First-principles data

N1 Ta1 in P-62m, #189, brittle cleavage parallel to the (0001) crystallographic plane, ε phase, cleaved through an atomic plane whose atoms are split between the two halves, N-terminated on one side and Ta+N-terminated on the other / PBEsol on rescaled r²SCAN geometries (remark: not checked against measurements; may be of another magnetic state) / work of cleavage into two relaxed (1×1) surfaces: 6.96 J/m2